{"compound": "Sr3Fe2O5Cl2", "space_group": "I4/mmm", "method": "r2SCAN+U", "magnetic moment per atom [μB/atom]": 0.00}
{"compound": "K2TaBr6", "space_group": "I4/mmm", "method": "r²SCAN", "magnetic moment per atom [μB/atom]": 0.00}
{"compound": "SnOsS", "space_group": "No. 14", "method": "r2SCAN+rVV10", "magnetic moment per atom [μB/atom]": 0.00}
{"compound": "ScPdAs", "space_group": "No. 189", "method": "r²SCAN", "magnetic moment per atom [μB/atom]": 0.00}